Computed values

formula  space group  theory  result  experimental value
CuFe2InTe4  I-42m  r²SCAN  density 5.70 g/cm³; energy above competing phases 82 meV/atom; cohesive energy 3.26 eV/atom  -
LaNiSi  I41md  r²SCAN  density 6.11 g/cm³; cohesive energy 5.15 eV/atom; states at Fermi level 0.81 per eV per atom  -
antifluorite potassium oxide  No. 225  r2SCAN+rVV10  density 2.48 g/cm³; energy above competing phases -214 meV/atom; cohesive energy 2.78 eV/atom  density = 2.32 g/cm³ (cubic, 293 K, listed as specific gravity), cohesive energy = 189.2 kcal/mol (antifluorite)
MnC3S  No. 12  r2SCAN+rVV10  density 2.76 g/cm³; energy above competing phases 65 meV/atom; cohesive energy 6.31 eV/atom; states at Fermi level 0.00 per eV per atom  -
Na2RuO3  No. 12  r²SCAN  density 4.86 g/cm³; energy above competing phases -14 meV/atom; cohesive energy 4.36 eV/atom  -
Rb2PtS2  No. 71  GGA-PBE  density 5.24 g/cm³; energy above competing phases -74 meV/atom; cohesive energy 3.56 eV/atom  -
V2Fe3Ni9P7  No. 174  r²SCAN  density 7.08 g/cm³; energy above competing phases 28 meV/atom; cohesive energy 4.77 eV/atom; states at Fermi level 0.30 per eV per atom  -
thallium molybdate  No. 164  GGA-PBE  density 6.33 g/cm³; energy above competing phases 8 meV/atom; cohesive energy 4.84 eV/atom  -
Ca2Y2S5  No. 12  GGA-PBE  density 3.01 g/cm³; energy above competing phases 55 meV/atom; cohesive energy 5.14 eV/atom  -
TlMnCl3  Pnma  r2SCAN+U  density 4.76 g/cm³; energy above competing phases -18 meV/atom  TlMnCl3 (phase not stated): density = 4.856 g/cm³ (298 K, from lattice constants)
Ca8Mg8Ti3Si5O32  No. 6  r2SCANh  density 3.13 g/cm³; energy above competing phases 34 meV/atom  -
La2BiO3Br3  No. 12  r²SCAN  density 6.39 g/cm³; energy above competing phases -9 meV/atom; cohesive energy 5.14 eV/atom  -
manganese(III) chloride  No. 15  r2SCAN+U  density 3.01 g/cm³; states at Fermi level 0.15 per eV per atom  -
Be3TiN3  No. 194  r2SCAN+rVV10  density 3.67 g/cm³; cohesive energy 5.82 eV/atom; states at Fermi level 0.162 per eV per atom  -
BaOs2O6  No. 225  r²SCAN  density 8.65 g/cm³; energy above competing phases 136 meV/atom; cohesive energy 5.49 eV/atom  -
cesium tetrafluoromanganate(II)  No. 139  r2SCAN+rVV10  density 4.90 g/cm³; energy above competing phases -13 meV/atom; cohesive energy 4.25 eV/atom  -
CaNp2O6  No. 15  r²SCAN  density 8.65 g/cm³; energy above competing phases 6 meV/atom; cohesive energy 6.49 eV/atom  -
Au2O2(NO3)  No. 12  r2SCAN+rVV10  density 6.53 g/cm³; cohesive energy 3.36 eV/atom  -
CaBePCl  No. 164  r2SCAN+rVV10  density 2.42 g/cm³; energy above competing phases 39 meV/atom; cohesive energy 4.30 eV/atom  -
calcium hafnate  No. 155  r²SCAN  density 6.63 g/cm³; energy above competing phases 87 meV/atom; cohesive energy 6.96 eV/atom  -
LiCoS2  No. 164  GGA-PBE  density 3.78 g/cm³; cohesive energy 3.96 eV/atom  -
Na4NiPdP4  No. 12  r²SCAN  density 3.13 g/cm³; cohesive energy 3.20 eV/atom  -
CmBO3  No. 167  r2SCAN+rVV10  density 7.86 g/cm³; energy above competing phases 54 meV/atom; cohesive energy 6.98 eV/atom  -
ordered PdBr0.5Cl1.5  No. 1  r2SCAN+rVV10  density 4.60 g/cm³; energy above competing phases 30 meV/atom; cohesive energy 2.99 eV/atom  -